formula	symmetry	case	method	remark	result
amorphous In-Ga-Zn oxide (In:Ga:Zn = 2:1:1)	-	O atom (bonded to 2 In and 1 Zn; to 2 In and 2 Zn without the defect; 3.06 Å from the defect) at interstitial H (charge -1; as a hydroxyl; nearest metals In at 2.5 Å, Zn at 2.6 Å, Ga at 2.6 Å, In at 2.6 Å and In at 3.0 Å)	LAK on r²SCAN geometries	such values missed their lab check; a learned potential made the glass; it may ionize in a larger cell; metals trap two of the electrons, and in HSE06 such forms are almost never as stable as charge +1; includes a lasting rearrangement of the glass	electric quadrupole coupling constant C_Q of the O-17 nucleus 3.97 MHz
zinc-blende InP	F-43m	interstitial Li, in the lowest form on its migration path	DFT (PBEsol)	the same calculation in r2SCAN missed its lab check	principal value of the isotropic elastic dipole tensor, P, for q = +1 and E$_F$ = E$_{VBM}$ (positive = expansive) 3.6 eV
amorphous SiO$_2$ with 4.1×10¹⁴ OH/cm²	-	HfI4 adsorbed on a full inhibitor layer of acetic acid (bound by AcOH + OH* → C2H3O2* + H2O; 3.4 per nm²), less one molecule per cell,, in-plane cell area 1.45 nm²	transition-state theory on optB88-vdW//r²SCAN+rVV10	not checked against measurements; one patch of a glass that a learned potential made; the slab has a lower form; with estimated vibrations	molecular desorption activation energy from the local Arrhenius slope at 250 °C 1.41 eV; log10(k$_{des}$/s⁻¹) for molecular desorption at 150 °C 1.4; log10(k$_{des}$/s⁻¹) for molecular desorption at 250 °C 4.6; log10(k$_{des}$/s⁻¹) for molecular desorption at 350 °C 6.8
bare W(110) slab	-	(cyclopentadienyl)tris(dimethylamido)hafnium adsorbed on a full inhibitor layer of trimethoxy(propyl)silane (bound by Si(nPr)(OMe)3 → SiC5H13O2* + CH2O* + ½ H2; 2.0 per nm²), less one molecule per cell,, surface cell area 1.48 nm², p = 10 Pa	transition-state theory on r²SCAN+rVV10	not checked against measurements; the reference layer relaxed to a lower form; with estimated vibrations	log10 of the equilibrium fractional coverage by the intact molecule at 250 °C, ignoring reactions -1.4